Simulation summary

tetragonal CoPtNi2Al4 (space group P4mm) | MS0 (remark: doubtful: it includes the strain energy of another functional's geometry) | heat of formation: -0.80 eV per atom